DFT results

Ge3C5 [Cm] | LDA (remark: doubtful: the cell and its end members may not have kept one structure) | energy of mixing from Ge and C in the P63/mmc structure: 742.6 meV/atom